First-principles data

a Na(110) coating on N-terminated tungsten carbide-structured TaN(0001) was studied in r²SCAN+rVV10, where its W_sep equals 2.25 J m⁻², its W_ad (capped at 2γ_metal) equals 0.526 J m⁻², its contact angle (CA) equals 0 ° and its interlayer distance at the interface equals 1.65 angstrom.
Within r²SCAN+rVV10, SrSiO₃(101̄) grown on TaON(111) is found to have a W_sep of 1.12 J m⁻², a minimum distance across the interface d_min of 2.00 angstrom and an interfacial dipole energy of -1.06 eV.
Within r²SCAN+rVV10, I4/mcm Nb5Si3(100) on P42/nmc ZrO2(001) is found to have a minimum distance across the interface d_min of 2.02 angstrom and an interfacial dipole energy of -0.0275 eV.
Within r²SCAN+rVV10 with HSE06 band edges, the AgLaOS(001)/Bi₂O₂Se(103) heterojunction is found to have a valence band offset of AgLaOS with respect to Bi₂O₂Se of 0.685 eV and a conduction band offset of AgLaOS with respect to Bi₂O₂Se of 2.13 eV.
a GaAs/GaP₀.₅₆₂₅As₀.₄₃₇₅ heterostructure grown on GaAs₀.₅P₀.₅(001) was studied in HSE06 with spin–orbit coupling, where its conduction band offset of GaP0.5625As0.4375 with respect to GaAs equals 0.242 eV, its valence band offset of GaAs with respect to GaP0.5625As0.4375 equals 0.344 eV, its calculated E_g(GaAs) equals 1.41 eV and its calculated E_g(GaP0.5625As0.4375) equals 1.99 eV.
Within r²SCAN+rVV10, P21/m Ir4Si5(001) on P63/mmc YCuO2(10-10) (remark: this method failed a lab check: work of separation) is found to have a W_sep of 2.10 J m⁻².
R-3 ZnGeO3(0001) on P42/nmc ZrO2(001) was studied in r²SCAN+rVV10, where its W_sep equals 0.717 J m⁻², its minimum distance across the interface d_min equals 1.98 angstrom and its interfacial dipole energy equals -0.0209 eV.
Within r²SCAN+rVV10 with HSE06 band edges, the Bi₂Se₃O₁₀(110)/CaF₂(111) heterojunction is found to have a valence band offset of Bi₂Se₃O₁₀ with respect to CaF₂ of 2.13 eV and a conduction band offset of Bi₂Se₃O₁₀ with respect to CaF₂ of -2.67 eV.